Calculated properties

RuRbKO2Cl4 (No. 119) by PBEsol+DMFT → calculated band-gap energy 1.15 eV
Sc6In2O (Fm-3m) by rSCAN → formation energy per atom -1.06 eV per atom
PdSrSb (No. 187), uniaxial [1-100] strain of +1% by HSE06 → electronic DOS in a window of about ±0.2 eV centered on the Fermi energy 0.454 states/eV per atom, Fermi velocity averaged over the Fermi surface 6.516 10⁵ m/s, ΔE vs. the undeformed cell 0.240 meV per atom, uniaxial tensile stress (negative in compression) 0.283 GPa
CoSb2-type IrN2, biaxial ε_∥ = -2.4%, (010) plane by CHGNet 0.3.0 (machine-learned potential) (remark: doubtful) → volume per atom 9.0 Å3/atom